Calculated properties

crystal, symmetry, system, functional, remark, result
cubic ordered Mg0.25Zn0.75Se, "P-43m, #215", "Pt on the Zn site, ordered alloy", HSE06, "spin-orbit coupling matters here, and is left out; less sure for a partly filled d or f shell; the host's gap may be too narrow", donor level (+/0) above Ev 0.69 eV; donor ionization energy (+/0) 1.95 eV; acceptor ionization energy (0/-) 1.62 eV; acceptor level (0/-) below Ec 1.02 eV
B1-phase AlN with Ga occupying 8.33% and Gd occupying 8.33% of cation sites, -, "no applied stress, one SQS realization with cell contents Al40Ga4Gd4N48", r2SCAN, not checked against measurements, a 4.168 angstrom
"polar orthorhombic (Pca21) HfO2 with Y on 6.25% of the cation sites, Ce on 3.12% of the cation sites and compensating vacancies on 1.56% of the O sites", -, "stress-free, one quasi-random Hf29Y2CeO63 cell", HSE06, not checked against measurements, computed E_gap (counting any defect levels) 3.7 eV
lone Ni adatom at a square-microfaceted A step on Cu(111), -, -, transition-state theory on PBEsol with r²SCAN+rVV10's prefactor, "the same calculation in r2SCAN+rVV10 missed its lab check on barriers; the prefactor is assumed, and may be tenfold off", "exchange-mediated step-descent rate per path, 25 °C 4.8e+07 s⁻¹; exchange-mediated step-descent rate per path, 100 °C 4.1e+08 s⁻¹; exchange-mediated step-descent rate per path, 250 °C 4.8e+09 s⁻¹; exchange-mediated step-descent rate per path, 400 °C 1.9e+10 s⁻¹"